DFT results

We ran r2SCAN+rVV10 on the reaction HfCl4 → HfCl3* + Cl* at a full inhibitor layer of (dimethylamino)trimethylsilane (bound by SiMe3(NMe2) → SiC5H14N* + H*; 2.7 per nm²), less one molecule per cell, on clean CoSi2(111) whose top three atomic planes are Si, Co and Si, in that order (surface cell area 1.10 nm²) and found that its reacting Hf-Cl distance at the transition state is 2.88 Å, its reacting Hf-Si distance at the transition state is 3.00 Å and its reacting Cl-Si distance at the transition state is 2.72 Å.
When the reaction HfCl4 → HfCl3* + Cl* at a full inhibitor layer of aniline (bound by aniline → C6H6N* + ½ H2; 2.4 per nm²), less one molecule per cell, on bare Ta(110) slab (surface cell area 1.23 nm²) is calculated with r2SCAN+rVV10, the reacting Hf-Cl distance at the transition state is 3.65 Å, the reacting Hf-Ta distance at the transition state is 3.73 Å and the reacting Cl-Ta distance at the transition state is 2.42 Å.
We ran r2SCAN+rVV10 on the reaction HfCl4 → HfCl3* + Cl* at a full inhibitor layer of 1,2-ethanedithiol (bound by ethanedithiol → C2H5S2* + ½ H2; 3.4 per nm²), less one molecule per cell, on bare W(110) (1.48 nm² cell) (remark: an unconfirmed saddle) and found that its reacting Hf-Cl distance at the transition state is 3.23 Å, its reacting Hf-W distance at the transition state is 3.29 Å and its reacting Cl-W distance at the transition state is 2.70 Å.
We ran r2SCAN+rVV10 on the reaction HfCl4 → HfCl3* + Cl* at a full inhibitor layer of 1-hexene (bound by BuCHCH2 → C6H11* + ½ H2; 4.4 per nm²), less one molecule per cell, on bare Ru(0001) (1.57 nm² cell) (remark: the inhibitors move aside, over an unknown barrier) and found that its reacting Hf-Cl distance at the transition state is 3.30 Å and its reacting Cl-Ru distance at the transition state is 2.63 Å.
We ran r2SCAN+rVV10 on the reaction HfCl4 → HfCl3* + Cl* at a full inhibitor layer of imidazole (bound by imidazole → C3H3N2* + ½ H2; 6.1 per nm²), less one molecule per cell, on bare Cu(111) slab (surface cell area 1.48 nm²) and found that its reacting Hf-Cl distance at the transition state is 3.95 Å and its reacting Cl-Cu distance at the transition state is 4.13 Å.
We ran r2SCAN+rVV10 on the reaction HfCl4 → HfCl3* + Cl* at a full inhibitor layer of acetic acid (bound by AcOH → C2H3O2* + ½ H2; 5.2 per nm²) on bare cubic TaN(100), distorted (1.54 nm² cell) (remark: the ideal slab's distortion is peculiar to this cell) and found that its reacting Hf-Cl distance at the transition state is 3.25 Å, its reacting Hf-Ta distance at the transition state is 3.61 Å and its reacting Cl-Ta distance at the transition state is 2.45 Å.
When the reaction HfCl4 → HfCl3* + Cl* at a full inhibitor layer of butylphosphonic acid (bound by BuPO3H2 → PC4H10O3* + ½ H2; 4.8 per nm²), less one molecule per cell, on bare Pt(111) slab (surface cell area 1.67 nm²) is calculated with r2SCAN+rVV10 (remark: an unconfirmed saddle; the reference layer relaxed to a lower form), the reacting Hf-Cl distance at the transition state is 3.48 Å and the reacting Cl-Pt distance at the transition state is 3.82 Å.